Simulation summary

PuCd2HgO6 [P1]; r2SCAN+U; ⟨q_Bader⟩(Hg) 1.06 e; ⟨q_Bader⟩(Cd) 1.34 e; ⟨q_Bader⟩(Pu) 2.67 e; ⟨q_Bader⟩(O) -1.07 e
eta-Fe3W3N; r2SCAN; ⟨q_Bader⟩(W) 0.61 e; ⟨q_Bader⟩(Fe) -0.05 e; ⟨q_Bader⟩(N) -1.69 e
NiMn2P3O12 [C2]; r2SCAN+U; ⟨q_Bader⟩(Ni) 1.46 e; ⟨q_Bader⟩(Mn) 2.07 e; ⟨q_Bader⟩(P) 3.90 e; ⟨q_Bader⟩(O) -1.44 e
Al4AgSc5 [P4/mmm]; r2SCAN; ⟨q_Bader⟩(Sc) 1.34 e; ⟨q_Bader⟩(Ag) -1.46 e; ⟨q_Bader⟩(Al) -1.31 e
HfYSi [P4/nmm]; r2SCAN; ⟨q_Bader⟩(Y) 1.57 e; ⟨q_Bader⟩(Hf) 0.64 e; ⟨q_Bader⟩(Si) -2.22 e
AgCeNaS3 [P2_1/m]; r2SCAN; ⟨q_Bader⟩(Na) 0.87 e; ⟨q_Bader⟩(Ag) 0.41 e; ⟨q_Bader⟩(Ce) 1.95 e; ⟨q_Bader⟩(S) -1.07 e
C6H8FeN10O2S2 [C2/c]; r2SCAN+rVV10; ⟨q_Bader⟩(Fe) 1.70 e; ⟨q_Bader⟩(C) 0.87 e; ⟨q_Bader⟩(O) -1.26 e; ⟨q_Bader⟩(N) -0.82 e; ⟨q_Bader⟩(H) 0.41 e; ⟨q_Bader⟩(S) 0.24 e
Y2Co [C2/m]; r2SCAN; ⟨q_Bader⟩(Y) 1.04 e; ⟨q_Bader⟩(Co) -2.07 e
WNi2Si3 [Pmc21]; r2SCAN; ⟨q_Bader⟩(W) 0.26 e; ⟨q_Bader⟩(Ni) -0.54 e; ⟨q_Bader⟩(Si) 0.27 e
Al5Au7Y [Imm2]; r2SCAN; ⟨q_Bader⟩(Y) 1.84 e; ⟨q_Bader⟩(Au) -1.52 e; ⟨q_Bader⟩(Al) 1.75 e
SnZnLa2S5 [Cmc2_1]; r2SCAN; ⟨q_Bader⟩(La) 1.93 e; ⟨q_Bader⟩(Zn) 0.92 e; ⟨q_Bader⟩(Sn) 1.09 e; ⟨q_Bader⟩(S) -1.18 e
Co5Fe2 [C2/m]; r2SCAN; ⟨q_Bader⟩(Fe) 0.26 e; ⟨q_Bader⟩(Co) -0.10 e